Calculated properties

r2SCAN+rVV10 gives P63/mmc Zr(0001) on Fm-3m BaF2(111) (remark: this method failed a lab check: work of separation) an interfacial work of separation of 0.727 J m⁻².
r2SCAN+rVV10 gives the tetragonal Mo2N (001)/hexagonal Zn (0001) interface an interfacial work of separation of 2.09 J m⁻², a shortest interatomic distance across the interface of 2.40 Å and a contact potential of -0.648 eV.
r2SCAN+rVV10 predicts that the cubic Co2FeSi (110)/cubic CoAl (110) interface has an interfacial work of separation of 5.43 J m⁻², a shortest interatomic distance across the interface of 2.35 Å and a contact potential of -0.0814 eV.
r2SCAN+rVV10 predicts that the hexagonal SrCuAs (10-10)/tetragonal PrOI (001) interface has an interfacial work of separation of 0.373 J m⁻², a shortest interatomic distance across the interface of 2.79 Å and an interface dipole potential of 0.585 eV.
r2SCAN+rVV10 predicts that the cubic GaAs (110)/hexagonal MoSe2 (0001) interface has an interfacial work of separation of 0.260 J m⁻², a shortest interatomic distance across the interface of 3.51 Å and an interface dipole potential of -0.0403 eV.
r2SCAN+rVV10 gives the cubic Co2MnAl (111)/hexagonal Ru (0001) interface an interfacial work of separation of 4.65 J m⁻², a shortest interatomic distance across the interface of 2.43 Å and a contact potential of -0.840 eV.
r2SCAN+rVV10 gives the orthorhombic ScAlN2 (110) [wurtzite (10-10)]/orthorhombic BeSiN2 (010) interface an interfacial work of separation of 2.69 J m⁻², a shortest interatomic distance across the interface of 1.74 Å and an interface dipole potential of -1.26 eV.
r2SCAN+rVV10 gives the orthorhombic RuAs2 (010)/orthorhombic SiSe2 (110) interface an interfacial work of separation of 0.509 J m⁻², a shortest interatomic distance across the interface of 2.71 Å and an interface dipole potential of 0.784 eV.
r2SCAN+rVV10 gives the orthorhombic ScAlN2 (110) [wurtzite (10-10)]/cubic CaO (100) interface, fit 2 an interfacial work of separation of 1.41 J m⁻², a shortest interatomic distance across the interface of 1.93 Å and an interface dipole potential of 1.41 eV.
r2SCAN+rVV10 predicts that P63/mmc ZrNi3(0001) on Fm-3m PbSe(111) (remark: this method failed a lab check: work of separation) has an interfacial work of separation of 1.74 J m⁻².
r2SCAN+rVV10 predicts that I41/amd BaCu2O2(100) on Fddd Ag2SO4(001) has an interfacial work of separation of 1.08 J m⁻², a shortest interatomic distance across the interface of 1.91 Å and an interface dipole potential of -1.96 eV.
r2SCAN+rVV10 gives the cubic SnTe (111)/hexagonal PbI2 (0001) [4H polytype] interface an interfacial work of separation of 0.237 J m⁻², a shortest interatomic distance across the interface of 3.66 Å and an interface dipole potential of 0.232 eV.